compound	space group	case	functional	remark	surface energy [J/m2]
(100)-oriented tetragonal GaTi3N surface	P4/mbm, no. 127	14.1 Å slab	LDA	doubtful: it includes the strain energy of another functional's geometry	2.49